First-principles data

DFT-HSE06 run on MgRuIn intermetallic (space group Pmmm) finished: transverse acoustic velocity v_T in polycrystalline form = 2.760 km s⁻¹, Debye temperature derived from elastic moduli = 336.4 K
DFT-PBEsol run on HfZrPb intermetallic (space group P4/nmm) finished: bulk modulus B_0 = 107 GPa